When F on O's site in HfSiO4 (I41/amd) is calculated with the study of a defect in HSE06 (with r²SCAN's lattice and size correction), the E_A − E_VBM of the defect (HSE06) is 5.43 eV, the deepest defect level from the nearest band edge (HSE06) is 1.81 eV and the impurity donor depth below the bottom of the conduction band with the HSE06 hybrid functional is 1.81 eV.
We ran r²SCAN+D4 on HoSeBr (Pmmn, No. 59) and found that its volume per atom is 31 A^3/atom.